Cd₃In₂SiO₈ (Cm, #8) | HSE06@PBE | computed band gap 1.56 eV